DFT results

CsTiMoO4(AsO4) (P-1) by r²SCAN -> net spin moment 0.00 Bohr magnetons per atom